crystal & symmetry & method & result \\
\hline
KBeSbSe3 & P2_1/m & r²SCAN+rVV10 & electron mass (at 2° from [101]) 0.45 m_e; electron mass (along b) 0.69 m_e; electron mass (along [10−1]) 16 m_e \\
YUSe4 & C2/m & r²SCAN+rVV10 & electron mass (along b) 4.0 m_e; electron mass (at 10° from c) 9.4 m_e; electron mass (at 10° from the normal to the bc plane) 22 m_e \\
platinum(IV) sulfide (PtS2) & P2_1/c & r²SCAN+rVV10 & electron mass (at 15° from c) 0.52 m_e; electron mass (along b) 0.58 m_e; electron mass (at 15° from the normal to the bc plane) 1.3 m_e \\
Li3LuS3 & R-3 & r2SCAN & electron mass (in the ab plane) 0.90 m_e; electron mass (along c) 6.3 m_e \\
AuCrO4 & P2_1/m & r²SCAN+U & electron mass (along b) 0.21 m_e; electron mass (at 5° from a) 24 m_e \\
Ba2Ag2CuMgF14 & C2/c & r2SCAN & electron mass (along b) 30 m_e \\
C24H34CoN2O10 & P-1 & r²SCAN+rVV10 & electron mass (at 2° from [011]) 10 m_e \\
NaMoF4 & P2_1/c & r²SCAN+U & electron mass (along c) 0.69 m_e \\
Tl2BiScS4 & P2/m & r²SCAN+rVV10 & electron mass (along [101]) 0.20 m_e; electron mass (along b) 0.21 m_e; electron mass (at 8° from [10−1]) 0.77 m_e \\
Rb2CeScS4 & P2/m & r²SCAN+rVV10 & electron mass (along b) 0.63 m_e; electron mass (at 3° from the normal to the bc plane) 0.79 m_e; electron mass (at 3° from c) 1.0 m_e \\
Sr2InOsO6 & P21/c & r2SCAN & electron mass (at 10° from the normal to the ab plane) 2.0 m_e; electron mass (along b) 3.3 m_e; electron mass (at 10° from a) 3.3 m_e \\
LiPbGdSe3 & C2/m & r²SCAN+rVV10 & electron mass (along b) 0.27 m_e; electron mass (at 11° from a) 0.47 m_e; electron mass (at 11° from the normal to the ab plane) 0.70 m_e \\
BaPbGeS4 & P2_1/m & r²SCAN+rVV10 & electron mass (at 15° from a) 0.24 m_e; electron mass (along b) 0.80 m_e; electron mass (at 15° from the normal to the ab plane) 2.6 m_e \\
lanthanum oxynitrate (LaO(NO3)) & Pmmn & r2SCAN & electron mass (along a) 5.3 m_e; electron mass (along b) 5.6 m_e; electron mass (along c) 8.2 m_e \\
BaCaNiF6 & P-31c & r²SCAN+U & electron mass (in the ab plane) 34 m_e; electron mass (along c) 31 m_e \\
β′-molybdenum(VI) oxide & - & r2SCAN & electron mass (along a) 0.37 m_e; electron mass (along b) 0.61 m_e; electron mass (normal to the ab plane) 11 m_e \\